Calculated properties

BaB2GeO6 (space group R-3, rhombohedral); GGA-PBEsol (remark: without LO-TO splitting); highest zone-center phonon 1220 cm⁻¹
RbCrS2O8 (space group P-3, trigonal); MACE-MPA-0 (machine-learned potential) (remark: without LO-TO splitting); highest zone-center phonon 1163 cm⁻¹
NaLiSnF6 (space group P312, trigonal); PET-OMat-S (machine-learned potential) (remark: without LO-TO splitting); highest zone-center phonon 530 cm⁻¹
Tl2RhCl2Br4 (space group C2/m, monoclinic); MACE-MPA-0 (machine-learned potential) (remark: without LO-TO splitting); highest zone-center phonon 259 cm⁻¹